Computed values

Q: What does MACE-MPA-0 (machine-learned potential) give for rock-salt lanthanum nitride?
A: The isotropic aggregate V_P is 5.499 km/s, the polycrystalline transverse sound velocity is 3.007 km/s and the elastic-constant Debye temperature T_D is 376.6 K.
In the lab, it shows a Debye temperature of 300 K (B1, calorimetric, computed per mole of metal atoms only, low-temperature specific heat).